First-principles data

Q: What does mBEEF give for USbAs (P4/nmm, #129)?
A: The magnetic moment is 0.53 μB per atom.

Q: What does r2SCAN give for Zr4VMo5Ir2 (Amm2) (+2.4% shear strain between [100] and [001])?
A: The density of states within about 0.4 eV of the Fermi level is 0.761 states/eV per atom, the energy relative to the unstrained cell is 2.027 meV/atom and the shear stress is 1.539 GPa.

Q: What does PBEsol give for Ni4SnSi3 (Cmm2) (remark: without LO-TO splitting)?
A: The highest zone-center phonon is 348 cm⁻¹.

Q: What does SevenNet-l3i5+D3(BJ) (machine-learned potential) give for CIF3 (Cmc21)?
A: The formation energy is -1.34 eV per atom.

Q: What does PET-OMat-S (machine-learned potential) give for CoAuInSb (Pm, #6) (Pm-type order, 50% pairs of dissimilar atoms)?
A: The energy relative to the Pmn21 order is -10.07 meV/atom.

Task: estimate the HSE06+D3(BJ) result for C2H2BClF3N (P-1, #2) (1.5 GPa).
Answer: calculated band gap 6.34 eV

Task: estimate the r2SCAN result for La2AsSe (P4/mmm, #123).
Answer: density 6.166 g/cm³ and mean distance to the nearest neighbour 3.071 Å

Q: What does LDA give for CoGaGe (P4/nmm, #129) (+1.2% biaxial strain parallel to (001))?
A: The density of states within about 0.2 eV of the Fermi level is 0.664 states/eV per atom.

Q: What does WC give for AgScS2 (P3m1, #156)?
A: The electron effective mass is 0.82 electron masses.

Q: What does PET-MAD-S 1.6 (machine-learned potential) give for La2Pt2Pd4B (I4/mmm) (remark: without LO-TO splitting)?
A: The highest zone-center phonon is 602 cm⁻¹.

Task: estimate the LDA result for Sc2FeAlC (P4/mmm, #123).
Answer: elastic constant C33 395.8 GPa, elastic constant C44 87.61 GPa, Poisson's ratio (Hill average) 0.249, longitudinal speed of sound in a polycrystal 7.802 km/s, transverse speed of sound in a polycrystal 4.510 km/s and elastic Debye temperature 614.1 K

Q: What does PBEsol give for K3Cl2Br (P-3m1, #164)?
A: The electron effective mass is 0.41 electron masses.

Task: estimate the BEEF-vdW result for Ge5SnS5Te (P3m1, #156).
Answer: formation energy -0.24 eV per atom

Task: estimate the GFN1-xTB (tight binding) result for Ga5P2As2Sb (R3m, #160).
Answer: volume 24.3 Å³ per atom

Q: What does LDA give for tetradymite-type Sb2SeTe2 (R-3m)?
A: The elastic constant C44 is 30.24 GPa and the Poisson's ratio (Hill average) is 0.243.

Task: estimate the rev-vdW-DF2 result for ordered In0.25Al0.75Te (P63mc, #186).
Answer: calculated smallest direct gap 1.108 eV

Task: estimate the MACE-MPA-0 (machine-learned potential) result for CaMgOS (P63mc, #186).
Answer: shear modulus (Hill average) 35.10 GPa, Young's modulus (Hill average) 89.14 GPa, elastic constant C11 113.1 GPa, elastic constant C12 41.78 GPa, elastic constant C13 43.41 GPa and elastic constant C33 98.59 GPa

Q: What does r2SCAN+D3(BJ) give for Mo2W2S5Te3 (P3m1, #156)?
A: The volume is 20.4 Å³ per atom.

Task: estimate the OFR2 result for Hf5Zn3 (P4/mmm, #123) (-2% biaxial strain parallel to (001)).
Answer: density of states within about 0.2 eV of the Fermi level 0.608 states/eV per atom

Task: estimate the PET-OMat-S (machine-learned potential) result for MgRePd6 (I4mm).
Answer: bulk modulus 157 GPa

Task: estimate the PET-OMat-S (machine-learned potential) result for VMo8 (I4/mmm, #139).
Answer: volume 15.5 Å³ per atom

Q: What does r2SCAN give for ordered InP0.5Sb0.5 (P-4m2, #115) (1.5 GPa)?
A: The lattice constant a is 5.449 Å, the lattice constant c is 3.197 Å, the density is 6.688 g/cm³, the mean distance to the nearest neighbour is 2.809 Å, the shortest distance from In to its first shell of neighbours is 2.753 Å and the longest distance from In to its first shell of neighbours is 3.377 Å.

Task: estimate the PBEsol result for B5AlSb3As3 (P3m1, #156).
Answer: volume 16.9 Å³ per atom

Q: What does HSE06 give for Ag2CdZn3Ga2S8 (P1, #1) (uniaxially strained by -3% along [010])?
A: The calculated band gap is 2.66 eV.